Ag2HgBr4 in Cmmm by r²SCAN+rVV10 => bulk modulus 34 GPa
In4 Mg2 S5 Se3 in P3m1 by DD-r²SCANH with spin-orbit coupling => calculated band gap 1.48 eV
germanium oxide in Pbcn by r²SCAN => density 6.27 g/cm³, cohesive energy 4.99 eV/atom [lab value: GeO2 (tetragonal, P42/mnm): density 6.24 g/cm³, cohesive energy 4.9919 eV per atom (0 K)]
dinickel trioxide in R-3, (0001) slab by r²SCAN+U => surface energy 1.10 J/m²